hybrid DFT (HSE06) run on α-alumina (space group No. 167), O-site vacancy complexed with N incorporated on the O sublattice, most stable configuration of each charge state (remark: the supercell may bias an open shell's anisotropy; not checked against measurements) finished: transition level above the valence band top at a hydrostatic volume change of -1.5% (0/-1) = 4.624 eV, transition level above the valence band top at a hydrostatic volume change of +1.5% (0/-1) = 4.665 eV, transition level above the valence band top at -2% biaxial strain in the (001) plane (0/-1) = 4.559 eV, transition level above the valence band top at +2% biaxial strain in the (001) plane (0/-1) = 4.528 eV, transition level above the valence band top at -1% strain under uniaxial stress along [100] in the most favourable orientation (0/-1) = 4.624 eV, transition level above the valence band top at +1% strain under uniaxial stress along [100] in the most favourable orientation (0/-1) = 4.610 eV
ωB97X-D3(BJ) run on gaseous InCl(OiPr)⁺, singlet, cation of: chloro(isopropoxo)indium (remark: the ion is at best metastable) finished: Hirshfeld charge on the In atom = 0.99 e, Hirshfeld charge on the Cl atom = -0.05 e, Hirshfeld charge on the isopropoxo ligand = 0.06 e
ωB97M-V//ωB97X-D3(BJ) run on gas-phase dissociative ionization e⁻ + AlEt2Cl → AlEtCl + C2H5⁺ + 2 e⁻ (remark: not checked against measurements) finished: thermochemical threshold energy at 0 K = 11.34 eV
PBE0-D3(BJ)//ωB97X-D3(BJ) run on gas-phase dissociative ionization e⁻ + SiMe3Br → SiMe2Br + CH3⁺ + 2 e⁻ (remark: not checked against measurements) finished: thermochemical threshold energy at 0 K = 13.77 eV
rev-vdW-DF2 run on 2-atom Mo nanocluster on the Si(100)-(2×1) surface whose dimer atoms are each terminated by one Cl, lowest-energy motif found, surface reactions not excluded (remark: the same calculation in r2SCAN+rVV10 missed its lab check; may include a change of the surface itself; it reacts with the surface, and a lower structure may well be missing) finished: energy per atom relative to the bulk metal = 1.98 eV, binding energy per atom against free atoms (positive if bound) = 4.78 eV
optB88-vdW//rev-vdW-DF2 run on reaction Al(CH3)3* → Al(CH3)2* + CH3* on Al-terminated θ-CuAl2(001) precovered with 1.6 hfac per nm², 1.83 nm² cell, hfac: hexafluoroacetylacetonate (remark: the same calculation in rev-vdW-DF2 missed its lab check on clean surfaces' barriers; the barrier may be far too high, as the path may not begin at the reactant's lowest pose; the surface itself rearranges; the layer rearranges into a higher form than its reference, and a lower one may exist; the clean surface's cell may differ in width) finished: energy of the transition state less that on the clean surface, both relative to the gas = 0.18 eV
DFT (r2SCAN) run on regular O atom near the interface of amorphous Al2O3 on ZnO(11-20), 0.8 Å into the amorphous Al2O3 from interface 2, total charge +1, reaction: O-H → H on another O, sought towards the channel's middle (remark: one path at one site in one model; not checked against measurements) finished: forward barrier = 1.12 eV
harmonic transition-state theory on RPBE//rev-vdW-DF2 run on the reaction CCN* → C2* + N* on Ir(211) finished: log10 of the forward rate constant in s⁻¹ (200 °C) = -4.2, log10 of the forward rate constant in s⁻¹ (300 °C) = -1.3, log10 of the forward rate constant in s⁻¹ (400 °C) = 0.8, log10 of the backward rate constant in s⁻¹ (300 °C, per site at unit coverages) = -8.0
HSE06 on r²SCAN geometries run on amorphous InGaZnO4, Zn atom (neighbours O at 1.95, 1.96 and 2.01 Å; H at 1.64 Å; nearest metal Ga at 2.83 Å; 1.64 Å from the defect) at interstitial H (charge -1; as H on metal; nearest metals Zn at 1.7 Å, Ga at 1.7 Å, Ga at 3.1 Å, In at 3.4 Å and In at 3.4 Å) (remark: such values missed their lab check; a learned potential made the glass; usually not the lowest form at this charge; includes a lasting rearrangement of the glass) finished: quadrupole coupling C_Q of ⁶⁷Zn = 21.5 MHz, field-gradient asymmetry η = 0.76
r²SCAN + SOC run on Ba2PdP3 (space group P21/c), r2SCAN structure, axes a < b < c (remark: without dispersion, so weakly bound layers or chains may lie too far apart) finished: mean Fermi velocity = 3.01 ×10⁵ m/s
r²SCAN+rVV10 run on clean NiSi(010) with adsorbed H2, face indexed in Pnma with b the shortest axis, 0.89 intact molecules per nm² (remark: not checked against measurements; the thin slab distorts; the surface is metastable, as it has a lower form) finished: adsorption energy (negative if bound) = -0.33 eV
optB88-vdW//rev-vdW-DF2 run on CH3C(C)O adsorbed on Mo(321) (remark: the same calculation in rev-vdW-DF2 missed its lab check) finished: formation energy (against CH4(g), H2O(g) and H2(g)) = 1.08 eV
transition-state theory on r²SCAN+rVV10 run on amorphous Si3N4 with 4.3 NH2 and 4.3 NH per nm², reaction N-H* + MoO2Br2 → N-MoO2Br* + HBr at a full inhibitor layer of acetylacetone (enol) (bound by Hacac + NH2* → C5H7O2* + NH3; 3.4 per nm²), 1.16 nm² cell, gas at 10 Pa (remark: not checked against measurements; its edge-sharing tetrahedra may be unusually reactive; one patch of a glass that a learned potential made; other bonds change too; the separated products may be too high; the slab has a lower form; with estimated vibrations) finished: Arrhenius activation energy of desorption of the gaseous product (400 °C) = 0.61 eV, log10 of the prefactor of desorption of the gaseous product in s⁻¹ (400 °C) = 15.5, log10 of the rate constant of desorption of the gaseous product in s⁻¹ (400 °C) = 10.9
one-shot HSE06 on r²SCAN+rVV10 orbitals and geometries run on vacuum-separated HfO2 (100) slab containing 8 cation planes and constructed from the tetragonal structure (space group P42/nmc), indexing cell 3.6 Å × 3.6 Å × 5.2 Å, H2O uptake of 1 per 37 Å² per side (remark: not checked against measurements; it may have no barrier to the lower form; sensitive to the arrangement of H; only metastable; the k-mesh can miss a band edge) finished: ionisation energy (face with the higher vacuum level) = 8.43 eV, ionisation energy (face with the lower vacuum level) = 7.32 eV, electron affinity (face with the higher vacuum level) = 2.56 eV, electron affinity (face with the lower vacuum level) = 1.46 eV, calculated band gap (counting any surface states) = 5.86 eV
r²SCAN + SOC run on full-Heusler Pd2LiGe, after r2SCAN structural relaxation (remark: the lattice has imaginary phonons at 295 K in one or more functionals) finished: ballistic conductance per area (across the (001) plane) = 0.959 ×10¹⁵ S/m², ballistic conductance per area (across the (110) plane) = 0.946 ×10¹⁵ S/m², ballistic conductance per area (across the (111) plane) = 0.954 ×10¹⁵ S/m²
LAK on r²SCAN geometries run on β-Ga2O3 (C2/m) with substitutional W_Ga at a concentration of 1.6×10²¹ cm⁻³ (4.17% of Ga sites), uncharged dopants in a regular array, each next to 6 oxygen atoms, r2SCAN lattice as before doping, mirror-only site symmetry, SOC ignored (remark: not checked against measurements; dopant states pin the Fermi level, so the carrier count is an estimate) finished: Fermi level above the conduction band edge = 0.230 eV
B3LYP-D4/C-PCM run on intermediate in the aqueous cleavage of the Si-N bond of Si(OH)3-N(SiH3)2 (a cluster model of silicon nitride) by water (helped by H2PO4⁻), 3 further explicit waters, etchant at 1 mol/L, associative path; at this point: adduct finished: Si-N distance (bond to the leaving group) = 2.030 Å
B2GP-PLYP-D3(BJ)//ωB97X-D3(BJ) run on H⁻ + MoHCl2⁺ ion-pair channel of gas-phase MoH2Cl2 under electron impact (remark: not checked against measurements) finished: thermochemical threshold energy at 0 K = 10.62 eV
r²SCAN + transition-state theory with a kT/h prefactor run on host O atom near the interface of a-Al2O3 on a-InGa3Zn2O8, 0.3 Å into the amorphous InGa3Zn2O8 from interface 1, total charge +1, reaction: O-H → H on another O, sought towards the channel's middle (remark: one path at one site in one model; not checked against measurements) finished: log10 of the zero-point-corrected forward rate per second (at 125 °C) = 10.3, log10 of the zero-point-corrected forward rate per second (at 400 °C) = 11.6, log10 of the zero-point-corrected reverse rate per second (at 125 °C) = 6.0, log10 of the zero-point-corrected reverse rate per second (at 400 °C) = 9.0
r²SCAN+rVV10 run on Si0.5Ge0.5(100)-(2×1), with one H on each dimer atom, etch step (*Si)2(*SiH)GeF + HF(g) → (*Si)2GeF2 + *SiH2 (HF breaking the Ge-Si dimer bond), initial first coordination shell of one Ge: F at 1.76 Å and Si at 2.40, 2.41, 2.45 Å, in-plane cell area 1.22 nm² (remark: one random arrangement of the alloy) finished: length of the new Ge-F bond in the product = 1.74 Å, length of the new Si-H bond in the product = 1.48 Å
r²SCAN-D4/SMD//B3LYP-D4 run on the aqueous cleavage of the Ge-Te bond of GeH2(OH)-TeGeH3 (a cluster model of GeTe) by OH⁻, 3 further explicit waters, etchant at 1 mol/L, direct path with no adduct (remark: this method missed its lab check) finished: Gibbs energy of the reactant complex relative to the separated reactants (25 °C) = 2.9 kJ/mol, Gibbs energy of the transition state relative to the separated reactants (Ge-O forms and Ge-Te breaks, 25 °C) = 41.9 kJ/mol, Gibbs energy of the product complex relative to the separated reactants (25 °C) = -24.0 kJ/mol
r²SCAN ΔSCF on r²SCAN+rVV10 geometries run on (101) face of alpha-cristobalite SiO2 carrying 4.9 hydroxyls per square nanometre as single silanols, C atom (in a molecule with no bond to the surface; bonded to H, 2 C and Ru; C-C 1.41 to 1.42 Å, C-Ru 2.22 Å; one of 6 alike) of intact adsorbed (benzene)(1,3-cyclohexadiene)ruthenium, θ = 0.61 nm⁻² (remark: not checked against measurements) finished: core-level C 1s binding-energy shift (relative to C bonded to H, 2 C and Ru in gaseous Ru(C6H6)(chd), 1.41, 1.42 and 2.24 Å from its heavy neighbours) = 0.10 eV, initial-state part of the C 1s shift (relative to C bonded to H, 2 C and Ru in gaseous Ru(C6H6)(chd), 1.41, 1.42 and 2.24 Å from its heavy neighbours) = 0.60 eV, final-state (screening) part of the C 1s shift (relative to C bonded to H, 2 C and Ru in gaseous Ru(C6H6)(chd), 1.41, 1.42 and 2.24 Å from its heavy neighbours) = -0.50 eV
rev-vdW-DF2 run on the reaction SiOH* → OH* + Si* on Ru/Si-terminated CsCl-type RuSi(110) (remark: not checked against measurements) finished: reaction energy (each species adsorbed separately) = 1.07 eV
rev-vdW-DF2 on r²SCAN+rVV10 geometries run on single Pt atom on suspended single-layer 1T-SnS2 with one V_S in the top face (remark: the same calculation in r2SCAN+rVV10 missed its lab check) finished: binding energy (at its deepest site, against the free atom, positive if bound) = 6.31 eV, energy relative to the free atom (at the transition state for passing through) = -4.08 eV, energy relative to an adatom on the pristine sheet (at its deepest site) = -1.33 eV, energy relative to an adatom on the pristine sheet (at the transition state for passing through) = 0.89 eV